crystal & symmetry & case & method & result \\
\hline
Rb$_2$ZrTe$_3$ & #14 & - & r2SCAN & ρ 4.48 g cm⁻³; formation energy with respect to competing phases -18 meV per atom; E$_{coh}$ per atom 3.56 eV per atom \\
Ca3Tm2Ge3O12 & Ia-3d & - & r2SCAN & ρ 5.59 g cm⁻³; formation energy with respect to competing phases -32 meV per atom \\
GaVO$_4$ & #152 & - & G0W0 with spin-orbit coupling & calculated band gap E$_g$ 6.0 eV \\
ZnMoTeO$_6$ & #18 & - & HSE06 & calculated smallest direct gap 4.29 eV \\
PdAg$_4$Au$_7$ & #10 & - & r2SCAN & compression modulus 137 GPa \\
CdAl$_6$B$_{10}$ & #187 & (0001) slab & r2SCAN & γ$_{surf}$ 0.4 J/m² \\
CrZr6Br12 & R-3 & (10-11) surface, no spin & r2SCAN & ionisation energy 4.8 eV \\
CdZnGeSiN$_4$ & #82 & - & HSE06 & calculated band gap E$_g$ 3.2 eV \\
Mg$_5$Ti$_3$O$_8$ & #187 & - & r2SCAN & mean atomic volume 9 Å³ per atom \\
Sr2Cd2As2S & R-3m & - & r²SCAN+rVV10 & elastic shear modulus 33 GPa; Young's modulus E 83 GPa \\
K$_8$Tl$_3$Ta$_2$O$_6$F$_9$ & #107 & - & HSE06 & calculated band gap E$_g$ 2.9 eV \\
GaCl2F & P63/m & - & r²SCAN, averaged at 300 K, over all directions & avg. m$_h$* 11.93 m_e \\